DFT results

Task: estimate the PBEsol result for magnesium aluminum oxide (Fd$\bar{3}$m, cubic) (spinel, uniaxial-stress tension along [110]) (remark: past the first instability in r2SCAN).
Answer: true stress in tension at 32.5% strain 30.5 GPa, true stress in tension at 35% strain 30.4 GPa, true stress in tension at 37.5% strain 30.1 GPa, true stress in tension at 40% strain 29.9 GPa and true stress in tension at 42.5% strain 29.4 GPa

Task: estimate the r2SCAN result for IrAl$_3$ (P6$_3$/mmc, hexagonal) (Na$_3$As structure, under uniaxial tensile stress along [0001]).
Answer: true stress in tension at 1% strain 3.42 GPa, true stress in tension at 2.5% strain 8.05 GPa, true stress in tension at 5% strain 14.5 GPa, true stress in tension at 7.5% strain 19.5 GPa, true stress in tension at 10% strain 23.3 GPa and true stress in tension at 12.5% strain 26.0 GPa

Task: estimate the RPBE result for indium(III) arsenide (F$\bar{4}$3m, cubic) (constant hydrostatic P = −2 GPa, tension ∥ [100], other σ$_{ij}$ relaxed, σ and ε referenced to the state under P alone).
Answer: true stress in tension at 30% strain 9.81 GPa, true stress in tension at 32.5% strain 9.93 GPa, true stress in tension at 35% strain 9.97 GPa, true stress in tension at 37.5% strain 9.90 GPa, true stress in tension at 40% strain 9.78 GPa and true stress in tension at 42.5% strain 9.52 GPa

Task: estimate the rev-vdW-DF2 result for molybdenum(IV) sulfide (P6$_3$/mmc, hexagonal) (2H, tensile loading ∥ [0001], uniaxial stress state).
Answer: true stress in tension at 1% strain 0.46 GPa, true stress in tension at 2.5% strain 0.96 GPa, true stress in tension at 5% strain 1.52 GPa, true stress in tension at 7.5% strain 1.75 GPa, true stress in tension at 8.8% strain 1.85 GPa and true stress in tension at 10% strain 1.87 GPa

Task: estimate the RPBE result for an ordered alloy with Ir on 1 of 8 Ti sites in TiN (Fm-3m) (neutral Ti7IrN8 cell of symmetry Fm-3m, in tension along [100], other stresses relaxed).
Answer: true stress in tension at 1% strain 1.78 GPa, true stress in tension at 1.38% strain 1.90 GPa, true stress in tension at 1.75% strain 2.04 GPa, true stress in tension at 2.5% strain 2.55 GPa, true stress in tension at 5% strain 4.95 GPa and true stress in tension at 7.5% strain 7.07 GPa

Task: estimate the r2SCAN result for Ni$_2$Al$_3$ (P$\bar{3}$m1, trigonal) (D5₁₃ structure, uniaxial tension along [10$\bar{1}$0], all other stress components relaxed).
Answer: true stress in tension at 1% strain 2.30 GPa, true stress in tension at 2.5% strain 5.51 GPa, true stress in tension at 5% strain 10.0 GPa, true stress in tension at 7.5% strain 13.7 GPa, true stress in tension at 10% strain 16.5 GPa and true stress in tension at 12.5% strain 18.5 GPa

Task: estimate the r2SCAN result for an ordered alloy with Ni on 1 of 16 Ru sites in Ru (P63/mmc) (neutral Ru15Ni cell of symmetry P-6m2, in tension along [0001], other stresses relaxed) (remark: run without spin, though a magnetic state lies lower at the highest stress).
Answer: true stress in tension at 1% strain 5.43 GPa, true stress in tension at 2.5% strain 13.0 GPa, true stress in tension at 5% strain 24.3 GPa, true stress in tension at 7.5% strain 33.4 GPa, true stress in tension at 8.8% strain 36.3 GPa and true stress in tension at 10% strain 37.3 GPa

Task: estimate the RPBE result for an ordered alloy with As substituting for 1 of 16 Mo atoms in molybdenum (Im$\bar{3}$m, cubic) (Mo$_{15}$As (Pm-3m), neutral cell, [100] uniaxial tension with lateral and shear stresses relaxed).
Answer: true stress in tension at 15% strain 20.7 GPa

Task: estimate the r2SCAN result for Mo$_3$Al (Pm$\bar{3}$n, cubic) (Cr$_3$Si structure, under uniaxial tensile stress along [110]).
Answer: true stress in tension at 15% strain 28.8 GPa, true stress in tension at 17.5% strain 30.5 GPa, true stress in tension at 20% strain 31.3 GPa, true stress in tension at 22.5% strain 31.7 GPa, true stress in tension at 25% strain 31.5 GPa and true stress in tension at 27.5% strain 30.9 GPa

Q: What does r2SCAN give for beryllium selenide (F$\bar{4}$3m, cubic) (under uniaxial tension along [110], all other stress components relaxed)?
A: The true stress in tension at 15% strain is 13.5 GPa, the true stress in tension at 17.5% strain is 14.4 GPa, the true stress in tension at 20% strain is 15.0 GPa, the true stress in tension at 22.5% strain is 15.4 GPa, the true stress in tension at 25% strain is 15.5 GPa and the true stress in tension at 27.5% strain is 15.5 GPa.

Task: estimate the r2SCAN result for iron monoaluminide (Pm$\bar{3}$m, cubic) (under uniaxial tension along [110], all other stress components relaxed) (remark: a lower, probably false magnetic state was set aside; run without spin, though a magnetic state lies lower at the highest stress).
Answer: true stress in tension at 1% strain 3.10 GPa, true stress in tension at 2.5% strain 7.51 GPa and true stress in tension at 5% strain 14.3 GPa

Task: estimate the RPBE result for rhodium aluminide (Pm$\bar{3}$m, cubic) (under uniaxial tension along [100], all other stress components relaxed) (remark: past the first instability in r2SCAN).
Answer: true stress in tension at 57.5% strain 38.0 GPa, true stress in tension at 60% strain 37.5 GPa and true stress in tension at 62.5% strain 36.8 GPa